Computed values

r2SCAN gives the (111) surface of Ta5W2Mo2B2 in Cmmm an E_surf of 3.18 J/m2.